Simulation summary

Lu₅O₁₈PbY₆ (Pm, No. 6) / HSE06 / calculated band gap including spin-orbit coupling: 2.28 eV